Ta substitution at Mo paired with a neighbouring H adatom, free-standing 2D 2H-MoS2 was studied in r²SCAN+rVV10 (remark: the same atoms are lower as another defect; not checked against measurements), where its binding energy (positive if they attract) (between neutral defects) equals 1.45 eV.